Calculated properties

Compound & System & Functional & Remark & Adsorption energy for molecular (undissociated) adsorption, negative if favourable [eV] \\
\hline
bare W(110) & WF6 adsorbed on a full inhibitor layer of aniline (bound by aniline → C6H6N* + ½ H2; 2.7 per nm²), 1.48 nm² cell & r2SCAN+rVV10 & not checked against measurements; the adsorbed precursor is ionized, so this holds only at about one per cell & -1.20 \\
bare copper(111) & bis(cyclopentadienyl)dimethylhafnium adsorbed on a full inhibitor layer of acetylacetone (enol) (bound by Hacac → C5H7O2* + ½ H2; 2.7 per nm²), less one molecule per cell,, surface cell area 1.48 nm² & r2SCAN+rVV10 & not checked against measurements & -1.02 \\
amorphous HfO2 surface with an OH density of 6.7 nm⁻² & (dimethylamino)dimethyl(3,3,3-trifluoropropyl)silane adsorbed, surface cell area 1.19 nm² & HSE06-D3(BJ)//r2SCAN+rVV10 & not checked against measurements; one patch of a glass that a learned potential made & -1.44 \\
a-Si3N4 with 4.3 NH2/nm² and 4.3 NH/nm² & (cyclopentadienyl)tris(dimethylamido)hafnium adsorbed on a full inhibitor layer of octylphosphonic acid (bound by OctPO3H2 + NH2* → PC8H18O3* + NH3; 4.3 per nm²), surface cell area 1.16 nm² & HSE06-D3(BJ)//r2SCAN+rVV10 & not checked against measurements; one patch of a glass that a learned potential made; the slab has a lower form & -0.62 \\
bare Ru(0001) & bis(ethylcyclopentadienyl)ruthenium adsorbed on a full inhibitor layer of phenol (bound by phenol → C6H5O* + ½ H2; 2.5 per nm²), 1.57 nm² cell & r2SCAN+rVV10 & not checked against measurements & -0.96 \\
amorphous Al2O3 surface with an OH density of 7.2 nm⁻² & bis(tert-butylimido)bis(dimethylamido)molybdenum adsorbed on a full inhibitor layer of acetic acid (bound by AcOH + OH* → C2H3O2* + H2O; 5.4 per nm²), less one molecule per cell,, surface cell area 1.11 nm² & ωB97M-V//r2SCAN+rVV10 & not checked against measurements; crowded by its periodic images; one patch of a glass that a learned potential made; the reference layer relaxed to a lower form; the slab has a lower form & -1.31 \\
TiN(100) (clean surface) & tricarbonyl(cycloheptatriene)molybdenum adsorbed on a full inhibitor layer of ethanol (bound by EtOH → C2H5O* + ½ H2; 6.7 per nm²), less one molecule per cell,, surface cell area 1.78 nm² & optB88-vdW//r2SCAN+rVV10 & not checked against measurements & -0.82 \\
clean C54-TiSi2(001) & tetrakis(dimethylamido)hafnium adsorbed on a full inhibitor layer of (dimethylamino)trimethylsilane (bound by SiMe3(NMe2) → SiC3H9* + C2H6N*; 1.3 per nm²), less one molecule per cell,, surface cell area 1.57 nm² & r2SCAN+rVV10 & not checked against measurements; includes a rearrangement of the surface; the slab has a lower form & -3.27 \\
amorphous SiO2 with 4.1 OH per nm² & (1,3-cyclohexadiene)(methylcyclopentadienyl)iridium adsorbed on a full inhibitor layer of (dimethylamino)trimethylsilane (bound by SiMe3(NMe2) + H* → SiC3H9* + C2H7N; 2.8 per nm²), less one molecule per cell,, 1.45 nm² cell & optB88-vdW//r2SCAN+rVV10 & not checked against measurements; one patch of a glass that a learned potential made; the slab has a lower form & -0.94 \\
bare molybdenum(110) & Mo(CO)6 adsorbed on a full inhibitor layer of diethyl sulfide (bound by Et2S → C2H5S* + C2H5*; 2.6 per nm²), surface cell area 1.54 nm² & r2SCAN+rVV10 & not checked against measurements & -0.62 \\
Cu2O(100) with 5.6 bridging OH per nm² (a model of copper's native oxide), carrying the product of O-H* + Ru(acac)2(CO)2 → O-Ru(acac)(CO)2* + Hacac & H2 adsorbed, surface cell area 1.43 nm² & r2SCAN+rVV10 & not checked against measurements; the precursor's own reaction is doubtful; the reference surface relaxed to a lower form & -0.43 \\